Calculated properties

Crystal & Case & Functional & Average nearest-neighbor distance ⟨dNN⟩ [angstrom] & Slab thickness between the outermost nuclei [angstrom] & Minimum distance between any two atoms [angstrom] \\
\hline
chalcopyrite-type CuPN2 & (110)-oriented surface, 6.2 Å film & DFT-r2SCAN & 1.696 & 5.814 & 1.552 \\